Within r²SCAN, an In atom (with a share of the trapped electrons; neighbours O at 2.14, 2.18, 2.18 and 2.59 Å; nearest metal Zn at 2.64 Å; 2.88 Å from the defect) at an O vacancy holding one H (charge -1; as H on metal; the missing O was bonded to 1 Ga and 2 Zn; nearest metals Ga at 1.8 Å, Zn at 2.1 Å, Zn at 2.6 Å, In at 2.9 Å and Ga at 3.1 Å) in a-InGaZnO<sub>4</sub> (low density, 5.53 g/cc) (remark: a learned potential made the glass; the structure isn't a minimum in HSE06; it may ionize in a larger cell; metals trap two of the electrons, and in HSE06 such forms are almost never as stable as charge +1; includes a lasting rearrangement of the glass) is found to have a Δn<sub>s</sub> in the atomic sphere relative to the same atom without the defect of 0.17.